We ran PET-OMat-S+D3(BJ) (machine-learned potential) on CsHSe in P2₁/m and found that its volume is 32.7 Å³ per atom.
When Cu₂CdTiS₂Se₂ in C2 is calculated with r2SCAN, the volume is 21.6 Å³ per atom.
When TiVMoSnS₈ in P2/m is calculated with HSE06+D3(BJ), the volume is 18.5 Å³ per atom.
When Mg4PtZnGe2 in P-6m2 is calculated with r2SCAN+SOC, the volume is 18.3 Å³ per atom.
We ran PBEsol on BaMn₂Sb₂O in P4/mmm and found that its volume is 21.2 Å³ per atom.
When Ga₃AlPAs₃ in R3m (external pressure of 2 GPa) is calculated with PBEsol, the volume is 21.5 Å³ per atom.
When Cd2Be2S3Se in Amm2 (at 2.5 GPa) is calculated with PBEsol, the volume is 19.0 Å³ per atom.
We ran mBEEF on Zr3As4 in I-43d and found that its volume is 19.0 Å³ per atom.